First-principles data

W4MoN5 (space group #187), neutral vacancy on the N sublattice (site 2 of 3), 40-atom cell
functional: AM05
density of states N(E) averaged over approximately E_F ± 0.4 eV: 0.441 states/eV per atom

Pt2GeSi (space group Pm), Al substituting for Si (next to 2 Ge and 6 Pt), 25% Al
functional: DFT-PBE
density of states N(E) averaged over approximately E_F ± 0.4 eV: 0.246 states/eV per atom

Ta2W2GeSi7 (space group Cm)
functional: DFT-PBEsol
density of states N(E) averaged over approximately E_F ± 0.4 eV: 0.236 states/eV per atom

TaNbC (space group #156), neutral interstitial O, 27-atom cell
functional: DFT (LDA)
density of states N(E) averaged over approximately E_F ± 0.4 eV: 0.412 states/eV per atom

HfW5N6 (space group P-31m)
functional: r2SCAN+SOC
density of states N(E) averaged over approximately E_F ± 0.4 eV: 0.406 states/eV per atom

CuS2 (space group #205), Cl-on-S substitution, 1 in 16
functional: DFT-PBE
density of states N(E) averaged over approximately E_F ± 0.4 eV: 0.478 states/eV per atom

NbGa3 (space group #139)
functional: DFT-PBE
density of states N(E) averaged over approximately E_F ± 0.4 eV: 0.208 states/eV per atom

Fe3Co3Pd2PtNi3 (space group #6)
functional: DFT (r2SCAN)
density of states N(E) averaged over approximately E_F ± 0.4 eV: 0.788 states/eV per atom
spin polarization around the Fermi energy: -63.29 %
maximum local spin moment: 3.059 μB

LaPt5 (space group #191), Ba-on-La substitution, 1 in 6
functional: DFT (r2SCAN)
density of states N(E) averaged over approximately E_F ± 0.4 eV: 0.592 states/eV per atom

TaW3S4Se4 (space group #156)
functional: PBE+D3(BJ)
density of states N(E) averaged over approximately E_F ± 0.4 eV: 0.193 states/eV per atom

YHfZr2 (space group Pmm2)
functional: DFT-PBE
density of states N(E) averaged over approximately E_F ± 0.4 eV: 1.087 states/eV per atom

In3NPAs (space group #156), C-on-P substitution, 1 in 4
functional: DFT (LDA)
density of states N(E) averaged over approximately E_F ± 0.4 eV: 0.136 states/eV per atom

Si5GeC2 (space group #121)
functional: DFT (LDA)
density of states N(E) averaged over approximately E_F ± 0.4 eV: 0.147 states/eV per atom
alloy formation enthalpy from the P-4m2 parent compounds Ge3C and Si3C: -26.38 meV atom⁻¹

TaWS3Te (space group #156), N-on-S substitution (site 3 of 3), 16.7% N
functional: optB88-vdW
density of states N(E) averaged over approximately E_F ± 0.4 eV: 0.336 states/eV per atom

Zr2InN (space group P63/mmc), Mo substituting for Zr, 1 in 16
functional: DFT-PBEsol
density of states N(E) averaged over approximately E_F ± 0.4 eV: 0.427 states/eV per atom

TiPt8 (space group #139), Ni-on-Pt substitution (next to 11 Pt and 1 Ti), 6.25% Ni
functional: DFT-PBEsol
density of states N(E) averaged over approximately E_F ± 0.4 eV: 0.868 states/eV per atom

A15 Zr3Au (space group Pm-3n)
functional: RPBE
density of states N(E) averaged over approximately E_F ± 0.4 eV: 0.972 states/eV per atom

SiSn (space group #8), neutral vacancy on the Si sublattice (site 2 of 5), 30-atom cell
functional: revPBE+D3(BJ)
density of states N(E) averaged over approximately E_F ± 0.4 eV: 0.220 states/eV per atom

TaNbCN (space group #25)
functional: DFT (r2SCAN)
density of states N(E) averaged over approximately E_F ± 0.4 eV: 0.369 states/eV per atom

GaAlNP (space group #25), Se-on-P substitution, 1 in 8
functional: DFT (LDA)
density of states N(E) averaged over approximately E_F ± 0.4 eV: 0.072 states/eV per atom

GeSi3C3Sn (space group #156), N-on-C substitution (next to 4 Si), 16.7% N
functional: DFT (LDA)
density of states N(E) averaged over approximately E_F ± 0.4 eV: 0.182 states/eV per atom

Fe3O4 (space group #141)
functional: RPBE
remark: not the ground state
density of states N(E) averaged over approximately E_F ± 0.4 eV: 0.885 states/eV per atom
spin polarization around the Fermi energy: -37.37 %
maximum local spin moment: 3.842 μB
observed: Fe3O4 (Fd-3m): ordered moment 3.82 μB (for Fe, A site, polarized neutron diffraction)

HfTiC2 (space group #166), B-on-C substitution, 1 in 14
functional: DFT-PBE
density of states N(E) averaged over approximately E_F ± 0.4 eV: 0.182 states/eV per atom

CuAl3 (space group #164)
functional: DFT-PBEsol
density of states N(E) averaged over approximately E_F ± 0.4 eV: 0.335 states/eV per atom

TaSiCSn (space group #25)
functional: vdW-DF-C09
density of states N(E) averaged over approximately E_F ± 0.4 eV: 0.481 states/eV per atom

Pt4Pd4Te15S (space group #156)
functional: DFT-PBEsol
density of states N(E) averaged over approximately E_F ± 0.4 eV: 0.443 states/eV per atom

Fe4Co3Ni (space group #123), Cu-on-Co substitution (site 1 of 2), 8.33% Cu
functional: DFT-PBE
density of states N(E) averaged over approximately E_F ± 0.4 eV: 0.930 states/eV per atom
spin polarization around the Fermi energy: -67.28 %
net spin magnetic moment per cell: 66.57 μB
maximum local spin moment: 2.782 μB

Ni6CuInAu4 (space group Pmm2)
functional: DFT-PBE
density of states N(E) averaged over approximately E_F ± 0.4 eV: 0.874 states/eV per atom

TiTaAl6 (space group #123), Nb-on-Ta substitution, 1 in 4
functional: DFT-PBEsol
density of states N(E) averaged over approximately E_F ± 0.4 eV: 0.315 states/eV per atom

CoAl3 (space group P4/mmm), neutral Co vacancy, 32-atom cell
functional: SCAN
density of states N(E) averaged over approximately E_F ± 0.4 eV: 0.447 states/eV per atom

Ti2AlN3 (space group #2)
functional: revTPSS
density of states N(E) averaged over approximately E_F ± 0.4 eV: 0.262 states/eV per atom

MoWPt4NiSi5 (space group #6)
functional: LAK
density of states N(E) averaged over approximately E_F ± 0.4 eV: 0.392 states/eV per atom